Calculations on SrLaSn [P63/mmc] with r2SCAN meta-GGA yield a distance between the nearest lanthanum and tin atoms of 3.29 angstrom and a NN Sr–Sr separation of 3.60 angstrom.

With r²SCAN+rVV10, we obtain for C9H10ClNO3S [No. 2] a distance between the nearest hydrogen and nitrogen atoms of 1.02 angstrom, a distance between the nearest carbon and hydrogen atoms of 1.08 angstrom, a distance between the nearest carbon and oxygen atoms of 1.22 angstrom, a NN C–C separation of 1.38 angstrom, a distance between the nearest oxygen and sulfur atoms of 1.43 angstrom and a distance between the nearest carbon and chlorine atoms of 1.79 angstrom.

Calculations on C14H18Cu2N2O14 [P-1] with r²SCAN+rVV10 yield a distance between the nearest hydrogen and oxygen atoms of 0.97 angstrom, a distance between the nearest hydrogen and carbon atoms of 1.08 angstrom, a distance between the nearest carbon and oxygen atoms of 1.25 angstrom, a distance between the nearest nitrogen and carbon atoms of 1.33 angstrom, a NN C–C separation of 1.38 angstrom and a distance between the nearest copper and oxygen atoms of 1.94 angstrom.

Calculations on Ir1 Mn1 Sb6 [No. 12] with r²SCAN+rVV10 yield a distance between the nearest iridium and antimony atoms of 2.63 angstrom and a distance between the nearest manganese and antimony atoms of 2.67 angstrom.

Calculations on Ca1 Sc3 Zn4 [No. 123] with r2SCAN meta-GGA yield a distance between the nearest scandium and zinc atoms of 2.87 angstrom and a distance between the nearest calcium and zinc atoms of 3.03 angstrom.

Calculations on Br6 Si1 Tb4 [No. 55] with r²SCAN+rVV10 yield a distance between the nearest terbium and silicon atoms of 2.72 angstrom and a distance between the nearest terbium and bromine atoms of 2.89 angstrom.

With r2SCAN meta-GGA, we obtain for Ag3 Cr1 Pd12 [No. 123] a distance between the nearest chromium and palladium atoms of 2.73 angstrom, a NN Pd–Pd separation of 2.73 angstrom and a distance between the nearest palladium and silver atoms of 2.78 angstrom.

Calculations on Au4GaGe [P2/m] with r2SCAN meta-GGA yield a distance between the nearest gold and gallium atoms of 2.65 angstrom and a distance between the nearest gold and germanium atoms of 2.69 angstrom.

Calculations on Co1 In1 Zr1 [No. 51] with r2SCAN meta-GGA yield a NN Co–Co separation of 2.62 angstrom, a distance between the nearest cobalt and indium atoms of 2.63 angstrom and a distance between the nearest zirconium and cobalt atoms of 2.68 angstrom.

With r2SCAN meta-GGA, we obtain for Cd1 O6 Te1 Ti1 [No. 163] a distance between the nearest tellurium and oxygen atoms of 1.93 angstrom, a distance between the nearest titanium and oxygen atoms of 1.97 angstrom and a distance between the nearest cadmium and oxygen atoms of 2.34 angstrom.

With r2SCAN meta-GGA, we obtain for Mn1 Nb2 W1 [No. 123] a distance between the nearest niobium and manganese atoms of 2.76 angstrom and a distance between the nearest niobium and tungsten atoms of 2.76 angstrom.

With r2SCAN meta-GGA, we obtain for F8 Rb2 Xe1 [No. 44] a distance between the nearest xenon and fluorine atoms of 2.01 angstrom and a distance between the nearest rubidium and fluorine atoms of 2.72 angstrom.

Calculations on Co2 Ga1 Mo1 [No. 123] with r2SCAN meta-GGA yield a distance between the nearest cobalt and gallium atoms of 2.49 angstrom and a distance between the nearest cobalt and molybdenum atoms of 2.61 angstrom.

Calculations on Ce1 F5 K1 [No. 71] with r2SCAN meta-GGA yield a distance between the nearest cerium and fluorine atoms of 2.10 angstrom and a distance between the nearest potassium and fluorine atoms of 2.59 angstrom.

Calculations on Al2 Ba3 Zn2 [No. 57] with r2SCAN meta-GGA yield a distance between the nearest zinc and aluminum atoms of 2.73 angstrom, a distance between the nearest barium and aluminum atoms of 3.32 angstrom and a distance between the nearest barium and zinc atoms of 3.40 angstrom.

Calculations on Bi1 N2 S1 Sc4 [No. 187] with r2SCAN meta-GGA yield a distance between the nearest scandium and nitrogen atoms of 2.25 angstrom, a distance between the nearest scandium and sulfur atoms of 2.61 angstrom and a distance between the nearest bismuth and scandium atoms of 3.12 angstrom.

With r2SCAN meta-GGA, we obtain for La4IrAu [P21/m] a distance between the nearest lanthanum and iridium atoms of 2.77 angstrom and a distance between the nearest lanthanum and gold atoms of 3.02 angstrom.

Calculations on Ce6Ni6P17 [I-43m] with r2SCAN meta-GGA yield a distance between the nearest nickel and phosphorus atoms of 2.19 angstrom, a NN P–P separation of 2.22 angstrom and a distance between the nearest cerium and phosphorus atoms of 2.93 angstrom.

With r²SCAN+U, we obtain for PbMn2SnO6 [R3] a distance between the nearest manganese and oxygen atoms of 1.90 angstrom, a distance between the nearest tin and oxygen atoms of 2.07 angstrom and a distance between the nearest lead and oxygen atoms of 2.43 angstrom.

Calculations on Cu1 Pd1 Rh1 Sc1 [No. 47] with r2SCAN meta-GGA yield a distance between the nearest palladium and copper atoms of 2.68 angstrom and a distance between the nearest scandium and rhodium atoms of 2.68 angstrom.

With r²SCAN+U, we obtain for Fe1 O6 Po1 Yb1 [No. 163] a distance between the nearest iron and oxygen atoms of 2.03 angstrom, a distance between the nearest polonium and oxygen atoms of 2.04 angstrom and a distance between the nearest ytterbium and oxygen atoms of 2.26 angstrom.

With r2SCAN meta-GGA, we obtain for Cr1 Eu1 O6 Os1 [No. 163] a distance between the nearest osmium and oxygen atoms of 1.92 angstrom, a distance between the nearest chromium and oxygen atoms of 1.94 angstrom and a distance between the nearest europium and oxygen atoms of 2.39 angstrom.

Calculations on C36H22F10 [P-1] with r²SCAN+rVV10 yield a distance between the nearest carbon and hydrogen atoms of 1.08 angstrom, a distance between the nearest carbon and fluorine atoms of 1.33 angstrom and a NN C–C separation of 1.36 angstrom.

With r²SCAN+rVV10, we obtain for FrCmSe2 [No. 166] a minimum Cm–Se interatomic distance of 2.94 angstrom and a distance between the nearest francium and selenium atoms of 3.65 angstrom.

With r2SCAN meta-GGA, we obtain for Ba1 S3 Ti1 [No. 9] a distance between the nearest titanium and sulfur atoms of 2.24 angstrom and a distance between the nearest barium and sulfur atoms of 3.24 angstrom.

Calculations on F12 Pu2 Rb5 [No. 12] with r2SCAN meta-GGA yield a distance between the nearest plutonium and fluorine atoms of 2.26 angstrom and a distance between the nearest rubidium and fluorine atoms of 2.75 angstrom.

Calculations on Ir2ZnGa [P4/mmm] with r2SCAN meta-GGA yield a distance between the nearest iridium and gallium atoms of 2.59 angstrom and a distance between the nearest iridium and zinc atoms of 2.62 angstrom.

With r2SCAN meta-GGA, we obtain for Cu1 Ni6 V1 [No. 187] a NN Ni–Ni separation of 2.46 angstrom, a distance between the nearest nickel and copper atoms of 2.47 angstrom and a distance between the nearest vanadium and nickel atoms of 2.47 angstrom.

With r²SCAN+rVV10, we obtain for C6H11N3 [No. 15] a distance between the nearest hydrogen and nitrogen atoms of 1.04 angstrom, a distance between the nearest carbon and hydrogen atoms of 1.09 angstrom and a distance between the nearest carbon and nitrogen atoms of 1.31 angstrom.

Calculations on UOSeBr [R3m] with r²SCAN+rVV10 yield a distance between the nearest uranium and oxygen atoms of 2.21 angstrom, a distance between the nearest uranium and selenium atoms of 2.86 angstrom and a distance between the nearest oxygen and bromine atoms of 2.97 angstrom.

Calculations on La2GaBi [Cmcm] with r²SCAN+rVV10 yield a NN Ga–Ga separation of 2.80 angstrom and a distance between the nearest lanthanum and bismuth atoms of 3.24 angstrom.

Calculations on TaIr2 [C2/m] with r2SCAN meta-GGA yield a distance between the nearest tantalum and iridium atoms of 2.71 angstrom.